Calculated properties

r²SCAN+rVV10 with HSE06 band edges predicts that Bi2Se3(0001) [R-3m]/BaZrO3(100) [Pm-3m] has a VBM of Bi2Se3 relative to BaZrO3 of 0.651 eV and a CBM of Bi2Se3 relative to BaZrO3 of -3.81 eV.
r²SCAN+rVV10 with HSE06 band edges gives R-3m CuAlO2(01-12) on I-42d AgGaS2(101), fit 2 a VBM of CuAlO2 relative to AgGaS2 of 0.192 eV and a CBM of CuAlO2 relative to AgGaS2 of 1.42 eV.
r²SCAN+rVV10 with HSE06 band edges gives InAs(110) [F-43m]/Li2Se(110) [Fm-3m] a VBM of InAs relative to Li2Se of 1.53 eV and a CBM of InAs relative to Li2Se of -1.85 eV.
r²SCAN+rVV10 with HSE06 band edges gives Pnma CaZrO3(001) on Fm-3m PbTe(110), fit 2 a VBM of CaZrO3 relative to PbTe of -2.81 eV and a CBM of CaZrO3 relative to PbTe of 2.44 eV.
r²SCAN+rVV10 with HSE06 band edges predicts that GeSe(001) [Pnma]/CuGaS2(110) [I-42d] has a VBM of GeSe relative to CuGaS2 of 0.300 eV and a CBM of GeSe relative to CuGaS2 of -0.552 eV.
r²SCAN+rVV10 with HSE06 band edges predicts that BaSe(100) [Fm-3m]/BaSnO3(100) [Pm-3m] has a VBM of BaSe relative to BaSnO3 of 1.72 eV and a CBM of BaSe relative to BaSnO3 of 1.80 eV.
r²SCAN+rVV10 with HSE06 band edges predicts that Cu2ZnGeSe4(101) [I-42m]/CuI(110) [F-43m] has a VBM of Cu2ZnGeSe4 relative to CuI of -0.206 eV and a CBM of Cu2ZnGeSe4 relative to CuI of -1.97 eV.
r²SCAN+rVV10 with HSE06 band edges predicts that F-43m InP(111)B on P63mc CdSe(10-10) has a VBM of InP relative to CdSe of 0.551 eV and a CBM of InP relative to CdSe of 0.476 eV.
r²SCAN+rVV10 with HSE06 band edges predicts that CaSc2O4(001) [Pnma]/Ca4As2O(001) [I4/mmm], coincidence cell 2 has a VBM of CaSc2O4 relative to Ca4As2O of -3.80 eV and a CBM of CaSc2O4 relative to Ca4As2O of -0.463 eV.
r²SCAN+rVV10 with HSE06 band edges gives Ba3SiO5(110) [I4/mcm]/ZnSnF6(01-12) [R-3] a VBM of Ba3SiO5 relative to ZnSnF6 of 3.55 eV and a CBM of Ba3SiO5 relative to ZnSnF6 of 2.16 eV.
r²SCAN+rVV10 with HSE06 band edges predicts that F-43m GaP(110) on P4/nmm SrTiN2(001), fit 2 has a VBM of GaP relative to SrTiN2 of -1.26 eV and a CBM of GaP relative to SrTiN2 of -0.964 eV.
r²SCAN+rVV10 with HSE06 band edges predicts that Ca3SnO(110) [Pm-3m]/GaSb(110) [F-43m] has a VBM of Ca3SnO relative to GaSb of 0.358 eV and a CBM of Ca3SnO relative to GaSb of -0.0156 eV.